Computed values

Compound & Symmetry & System & Theory & Magnetization M [Bohr magnetons per atom] \\
\hline
Co$_{6}$Cu intermetallic & R$\bar{3}$m & -1% biaxial strain in the (0001) plane & GGA-PBEsol & 1.35 \\